DFT results

LaAlTiO5 (C2/c), on the lattice of LaAlSiO5 by hybrid DFT (HSE06) -> calculated direct gap E_g,dir 5.336 eV, median optical transition energy E_med 10.41 eV
HgZn2Te3 (Imm2) by hybrid DFT (HSE06) -> calculated direct gap E_g,dir 1.437 eV
BaAgTeF (P4/nmm) by hybrid DFT (HSE06) -> calculated direct gap E_g,dir 2.616 eV
Sn7STe6 (C2/m) by hybrid DFT (HSE06) -> calculated direct gap E_g,dir 0.200 eV
KTaO2 (P63/mmc) by r2SCAN0 -> calculated direct gap E_g,dir 3.046 eV
Sc5AgS8 (F-43m) by revPBE0 -> calculated direct gap E_g,dir 3.204 eV
alpha-UCdO4, +3% isotropic strain within the (0001) plane by DFT (r2SCAN) -> calculated direct gap E_g,dir 2.412 eV
BiAs2ScSe2Te4 (Pm) by r2SCAN+rVV10 -> calculated direct gap E_g,dir 0.549 eV
Cs3TaO4 (Imm2) by DD-r2SCANH -> calculated direct gap E_g,dir 6.439 eV
AuGaSe2 (Ibam) by sX-LDA -> calculated direct gap E_g,dir 1.369 eV
Mo2S2SeTe, sheet, +1.6% biaxial strain in its plane by HSE12s -> calculated direct gap E_g,dir 1.600 eV
Ti4Ru6Bi2SbAs (Cm), -2% biaxial strain in the (001) plane by hybrid DFT (HSE06) -> calculated direct gap E_g,dir 0.779 eV